According to r2SCAN meta-GGA, Ba₃Sc₂F₁₂ (No. 127) has a Ba root mean square displacement (1D RMSD) at 0 K of 0.038 Å, a Sc root mean square displacement (1D RMSD) at 0 K of 0.042 Å and a F root mean square displacement (1D RMSD) at 0 K of 0.064 Å.
According to r²SCAN+rVV10, Tm(OH)₂Cl (No. 11) has a Tm root mean square displacement (1D RMSD) at 0 K of 0.032 Å, an O root mean square displacement (1D RMSD) at 0 K of 0.056 Å, a H root mean square displacement (1D RMSD) at 0 K of 0.137 Å and a Cl root mean square displacement (1D RMSD) at 0 K of 0.055 Å.
According to r2SCAN meta-GGA, NiCN₂ (No. 194) has a Ni root mean square displacement (1D RMSD) at 0 K of 0.040 Å, a C root mean square displacement (1D RMSD) at 0 K of 0.054 Å and a N root mean square displacement (1D RMSD) at 0 K of 0.057 Å.
At the r2SCAN meta-GGA level, Ca₂Pd₃Ge (No. 166) shows a Ca root mean square displacement (1D RMSD) at 0 K of 0.054 Å, a Pd root mean square displacement (1D RMSD) at 0 K of 0.040 Å and a Ge root mean square displacement (1D RMSD) at 0 K of 0.043 Å.